DFT results

DFT (r2SCAN) predicts that Ti2PdN (P63/mmc) has a resistivity from phonons at 300 K (in the basal plane) of 31.60 μΩ cm, a resistivity from phonons at 300 K (along c) of 45.62 μΩ cm, an electron-phonon coupling constant λ of 0.609 and an electrons' mean free path at 300 K of 3.544 nm.
DFT (LDA) gives rhombohedral Ag3 Mn3 O4 (No. 166) (remark: not the ground state) a net moment of 1.39 μB per atom.
DFT (PBEsol) predicts that orthorhombic germanium(IV) selenide (GeSe2) (No. 20) (cell parameters taken from SiSe2) has a lowest optical phonon at the zone centre (negative if imaginary) of -49.02 cm⁻¹.
DFT (r2SCAN) predicts that orthorhombic Be1 O2 Rb2 (No. 72) has an energy of formation of -1.87 eV per atom.